With ωB97X-D3(BJ), we obtain for gaseous TaEtCl4 (name: tetrachloro(ethyl)tantalum) a θ_max(Cl–Ta–Cl) of 171 degrees.